HSE06 gives a H–Zn defect pair (H_i–Zn_Si) in Si (in its lowest form at each charge) (remark: it may have changed its form) a defect level (0/-1) above E_v with -2% biaxial strain in the (001) plane, in the energetically preferred orientation of 0.217 eV and a defect level (0/-1) above E_v with +2% biaxial strain in the (001) plane, in the energetically preferred orientation of 0.164 eV.

DD-r²SCAN gives a H–C defect pair (H_i–C_O) in bixbyite In2O3 (space group Ia-3, no. 206) (net spin 1 μB at charge 0 and 0 μB at charge -1) (remark: one charge is never the lowest (negative U); the host also self-traps holes; such values missed their lab check) a photon energy of vertical emission on hole capture at charge -1, if radiative of 1.91 eV.

HSE06 predicts that Ba on Hf's site next to Ta on Hf's site in monoclinic HfO2 (space group P21/c) (net spin 1 μB at charge 0 and 0 μB at charge -1, in a metastable form at charge -1) (remark: one charge is never the lowest (negative U)) has an offset ΔQ of the potential energy curve minima for charge states 0 and -1 of 4.81 amu^½ Å and a maximum ionic displacement between the 0 and -1 charge states of 0.29 Å.

r²SCAN+rVV10 gives the reaction O-V(NMe2)3* → O-V(NMe2)(NMeCH2)* + HNMe2 (hydrogen transfer between ligands; following O-H* + V(NMe2)4 → O-V(NMe2)3* + HNMe2; the grafted V is bonded to one O of the surface) on α-cristobalite SiO2(101) with 4.9 single silanols per nm² (1.63 nm² cell) (remark: the reference surface isn't in its lowest form) a ZPE correction to E_a (initial state of the path as reference) of -0.13 eV.

r²SCAN+rVV10//rev-vdW-DF2 gives CHCHCCH adsorbed on Rh(100) (remark: the same calculation in rev-vdW-DF2 missed its lab check) an E_f (vs. CH4(g), H2(g)) of 3.46 eV.

r²SCAN gives a Zn atom (with a share of the trapped electrons; neighbours O at 1.94, 2.08 and 2.15 Å; nearest metal Zn at 2.46 Å; 4.96 Å from the defect) at interstitial H (charge -1; as a hydroxyl; nearest metals Zn at 2.4 Å, Zn at 2.4 Å, Zn at 2.7 Å, Zn at 2.9 Å and Ga at 3.3 Å) in amorphous Ga-Zn oxide (Ga:Zn = 1:2) (remark: a learned potential made the glass; metals trap two of the electrons, and in HSE06 such forms are almost never as stable as charge +1; includes a lasting rearrangement of the glass) a sphere-projected s population difference for the same atom (defective minus defect-free) of 0.07.

r²SCAN predicts that Sb diffusion via vacancies in NbN (space group P-6m2, no. 187) (on Nb's site, paired with a vacancy of Nb) (remark: not checked against measurements; activation energies built on it missed their lab check) has a barrier to migration parallel to the (001) plane of 3.06 eV, an upper bound on the 3D migration barrier of 3.50 eV and an energy of the highest solute–vacancy exchange transition state above the lowest-energy solute–vacancy pair of 1.47 eV.

r²SCAN predicts that a Si vacancy with added 4 H near the interface of Si4O5N2 on Si(001) (1.0 Å into the Si from interface 1) (remark: one site in one model; a metastable level in HSE06; the defect moves or rebonds away from this site; the same calculation in HSE06 missed its lab check) has a Fermi energy relative to the Si VBM at which charge states +2 and +1 are equally stable of 0.18 eV.

BEEF-vdW on rescaled rev-vdW-DF2 geometries gives In in place of one Mo atom 4.6 Å below the Mo/Si-terminated tetragonal MoSi2(110) surface (remark: the same calculation in rev-vdW-DF2 missed its lab check on pure metals) a substitutional impurity formation energy (μ_In set by gaseous InH3 minus 3/2 H2, μ_Mo by bulk solid Mo) of 3.25 eV.

binary-encounter-Bethe (BEB) theory on G0W0 levels//ωB97X-D3(BJ) predicts that gaseous MoH4 (name: molybdenum tetrahydride) (remark: not checked against measurements) has an electron-impact ionization rate constant (Maxwellian EEDF, T_e = 2 eV) of 2.7e-16 m³/s, an electron-impact ionization rate constant (Maxwellian EEDF, T_e = 3 eV) of 2.2e-15 m³/s, an electron-impact ionization rate constant (Maxwellian EEDF, T_e = 5 eV) of 1.4e-14 m³/s and an electron-impact ionization rate constant (Maxwellian EEDF, T_e = 10 eV) of 6.4e-14 m³/s.

transition-state theory on rev-vdW-DF2//r²SCAN+rVV10 gives the reaction NH3(g) + CH3* → NH2* + CH4(g) (exchange with a surface group; the molecule's H atom bonds to the surface group's C atom, and the rest of the molecule stays on the surface) at a surface In atom on otherwise unpassivated InN(10-10) surface (a neighbouring N bears H, 1.61 nm² cell) (remark: not checked against measurements; the barrier may be largely the molecule's release from another site) a log₁₀ of the rate of crossing the barrier from the gas, per free site, in s⁻¹, at p = 1 Torr and T = 400 °C of 1.3, a log₁₀ of the rate of crossing the barrier from the gas, per free site, in s⁻¹, at p = 1 Torr and T = 550 °C of 1.4, a log₁₀ of the rate of crossing the barrier from the gas, per free site, in s⁻¹, at p = 1 Torr and T = 700 °C of 1.6, a log10(k/s⁻¹) from the adsorbed state at 400 °C of 2.8, a log10(k/s⁻¹) from the adsorbed state at 550 °C of 4.6 and a log10(k/s⁻¹) from the adsorbed state at 700 °C of 5.9.

rev-vdW-DF2 predicts that the reaction Al(C2H5)* → Al* + C2H5* on Al/Cu-terminated θ-CuAl2(101) (remark: this method puts whole depositions too far uphill) has a ΔE of reaction with adsorbates at infinite separation of 0.07 eV.

r²SCAN+rVV10 on rescaled rev-vdW-DF2 geometries gives H migration (inward) at Al3Ti(110) (Al termination) (the most weakly bound atom of an adsorbed layer of 10.0 H atoms/nm² (7 per cell), with the others left on the surface, from its most stable site up to 2.15 Å deep to that 2.15 to 5 Å deep) (remark: not checked against measurements) an overall barrier height excluding zero-point energy of 1.06 eV.

G0W0@ωB97X-D3(BJ)//ωB97X-D3(BJ) predicts that gaseous SiMe3(OPh) (name: trimethyl(phenoxy)silane) has an E_B of occupied level 1 (numbered from the HOMO, degenerate levels grouped) of 8.6 eV, an E_B of occupied level 2 (numbered from the HOMO, degenerate levels grouped) of 9.2 eV, an E_B of occupied level 3 (numbered from the HOMO, degenerate levels grouped) of 10.4 eV, an E_B of occupied level 4 (numbered from the HOMO, degenerate levels grouped) of 11.0 eV, an E_B of occupied level 5 (numbered from the HOMO, degenerate levels grouped) of 11.6 eV and an E_B of occupied level 6 (numbered from the HOMO, degenerate levels grouped) of 12.1 eV.

rev-vdW-DF2 predicts that HCOOH* dissociation to HCOO* + H* on CH2CHCH2/Mo(321) with 2.7 CH2CHCH2 species/nm² (1.11 nm² cell) has a breaking O-H bond distance at the TS of 1.28 Å, an imaginary frequency of the transition state (magnitude, rigid slab) of 1307 cm⁻¹, a net Bader charge on the adsorbate in the activated complex of -1.28 e and a ΔE_ZPE‡ for the forward reaction of -0.17 eV.

r²SCAN predicts that an O atom (of a hydroxyl; neighbours Ga at 1.94 Å (which has 4 O), In at 2.28 Å (6 O), In at 2.40 Å (4 O); H at 1.004 Å; 1.0 Å from the defect) at interstitial H (charge -1; as a hydroxyl; nearest metals Ga at 2.3 Å, Ga at 2.6 Å, In at 2.6 Å, Ga at 2.6 Å and In at 2.7 Å) in amorphous In-Ga oxide (In:Ga = 1:1) (remark: such values missed their lab check; a learned potential made the glass; metals trap two of the electrons, and in HSE06 such forms are almost never as stable as charge +1; includes a lasting rearrangement of the glass; the sign means little, as η is near 1) has a ¹⁷O NMR quadrupolar coupling parameter C_Q of -3.96 MHz and an EFG asymmetry parameter η of 0.89.

HSE06 on r²SCAN+rVV10 geometries predicts that sphalerite-type Al0.75Sc0.25N with Mg and Si occupying 8.33% and 8.33% of the cation sublattice, respectively (stress-free, one quasi-random Al28Sc12Si4Mg4N48 cell) (remark: this method missed its lab check) has a theoretical band gap E_g (counting any defect levels) of 3.50 eV.

ωB97M-V/SMD//B3LYP-D4 gives aqueous Sc-O scission with H2O2 as the etching species (no O-O cleavage, ScCl2(H2O)-OSc(OH)2(H2O) cluster for Sc2O3) (3 further explicit waters, etchant at 1 mol/L, an alternative to the lowest path found, a path on which the metal first binds the new group) (remark: this method missed its lab check; the metal has fewer neighbors than in many solids, so may react far more easily than its film; the metal may hold too few waters; ωB97M-V's barriers on metals are below measured ones; forms with a further bridge, which can be much lower, were left out) a Δ‡G at 25 °C (greatest increase from the reactants or any preceding local minimum) of 62.8 kJ mol⁻¹.

r²SCAN predicts that a C–C defect pair (C_As–C_As) in CuAu-I ordered In0.5Ga0.5As (space group P-4m2, no. 115) (In and Ga in alternate (001) planes (the real alloy is mostly random), charge +2, C1 symmetry, local vibrational mode: the 4th highest of 4 found about its light atoms) (remark: may lie within the host's longitudinal optical band) has a modal KE fraction on the other defect C of 0.30, a kinetic energy distribution (KED) fraction for one gallium atom 2.01 Å from the defect's carbon of 0.15, a fraction of the mode's kinetic energy on a nearby Ga atom of 0.13, a modal KE fraction (nearby As, higher value of 2) of 0.07, a normalised kinetic energy distribution (KED) weight of the As atom contributing less to the mode out of 2 nearby of 0.06 and a proportion of the vibrational mode's kinetic energy carried by one atom of the defect's carbon pair of 0.06.

DD-PBE0 on HSE06 geometries predicts that a C–C defect pair (C_N–C_B) in h-BN (space group P63/mmc, no. 194) (at the measured lattice, charge +1, spin 1/2, about C2v symmetry, nucleus: B with 3 N at 1.43 to 1.48 Å, 3.78 Å from the atom with the most spin, mean of 2 alike) has a ¹¹B Fermi contact term A_iso of -3.81 MHz, an A_dip(¹¹B) (A∥ = A_iso + 2A_dip) of 0.63 MHz, a ¹¹B nuclear quadrupole coupling eQV_zz/h of 3.63 MHz and a Voronoi atomic spin population ρ of -0.003 electrons.

rev-vdW-DF2 gives the reaction Al(iPr-amd)(C2H5)2* → Al(iPr-amd)(C2H5)* + C2H5* on Al-terminated Ni2Al3(10-11) (iPr-amd: N,N'-diisopropylacetamidinate) (remark: this method missed its lab check) an activation energy from the adsorbed reactant of 0.96 eV and a TS energy vs. gas-phase reactant of -0.81 eV.

optB86b-vdW gives the AbbA BcA stacking configuration of the parallel CdCl2-on-GaSe bilayer (sites lettered from the bottom, anions in capitals, strained to a common lattice) (remark: not checked against measurements) an E_VBM − E_vac (top side) of -5.898 eV and a vacuum-aligned CBM (top-side vacuum reference) of -4.256 eV.

rev-vdW-DF2 with HSE06 band edges gives a Re-on-Al substitution in ordered Ga0.5Al0.5Sb (space group P-4m2, no. 115) (an ordered alloy, with the pure elements as reservoirs) (remark: not checked against measurements) a defect formation energy at mid-gap of 3.59 eV and a stable charge state q at midgap E_F of 0.00 e.

GGA-PBEsol gives Si substituting for Ni at the coincidence interface of Pnma NiSi(010) with Ta-terminated WC-type TaN(0001) (one antisite atom per 1.42 nm², matched at 5:19 surface cells, rotated by 7.4°, TaN strained by 3.5% and -3%) (remark: the same calculation in r2SCAN missed its lab check; an idealized interface, with no sites tried inside the TaN; the conductor would break within itself first) a change in work of separation per antisite atom from the Rice–Wang model, antisite on the TaN fracture surface, negative for embrittlement of -0.07 eV.